Calculations on the (11-20) surface of Pb5Se2Te3 (R-3m) (6.7 Å film) with r2SCAN yield a computed lowest direct band-gap energy E_dir of 0.545 eV.
Calculations on the point defect Pb_{Ga} in In3GaSe4 (P3m1) (1 out of 4) with r2SCAN+D3(BJ) yield a lattice parameter along the a axis of 4.001 Å, a c of 16.71 Å, a mean dopant-site bond length (CN = 4) of 2.844 Å and a change in average atomic volume of 2.464 %.
With r2SCAN, we obtain for La2Ru2Al (Immm) a lattice parameter along the a axis of 4.010 Å, a lattice parameter b of 6.137 Å and a c of 8.909 Å.
With r2SCAN, we obtain for the point defect Cu_{Au} in Hf3Au2Al (Fd-3m) (1 out of 8) an energy of substitution of 0.5 eV.
Calculations on the neutral point defect Mg_{Y} in Mg2YAu (F-43m) (pure-element reservoirs, 32-atom supercell) with PBEsol yield a defect formation enthalpy ΔHf of 1.1 eV.
Calculations on Fe substituting for Al in V3Al (Pm-3n) (1 in 8) with PBEsol yield a DOS within ~0.4 eV of EF of 1.342 states/eV per atom, a total spin moment per cell of 0.000 Bohr magnetons and a max. atomic spin moment ms of 0.000 Bohr magnetons.
With TM, we obtain for the (110) surface of NaO3 (Imm2) (13.4 Å film) a computed electronic band gap of 0.0 eV.
Calculations on the (101) face of Ti2RuNi2Al5 (P4/mmm) (8.6 Å thick film) with HSE06 yield a computed electronic band gap of 0.0 eV.
Calculations on sodium indate (R-3m) with OFR2 yield a mean atomic volume of 12 Å³/atom.
Calculations on the point defect Na_{Bi} in rhombohedral double perovskite Ba2BiTaO6 (1 out of 4) with PET-OMat-S (machine-learned potential) yield an energy of substitution of 0.6 eV.
With PBEsol+D3(BJ), we obtain for a two-dimensional crystal of Li2TeI6 (R-3) (1L) (remark: doubtful) a me* of 0.56 m₀.
With HSE06, we obtain for the neutral point defect P_{V} (8-fold site) in V5P3 (P63/mcm) (supercell size: 32 atoms, chemical potential limit: P-rich) (remark: doubtful: it includes the strain energy of another functional's geometry) a defect formation enthalpy ΔHf of 2.0 eV.